[DFT (PBE)] Li2BiNbO6 (R3) (remark: doubtful): hole mass (harmonic mean over directions) = 2.404 m_e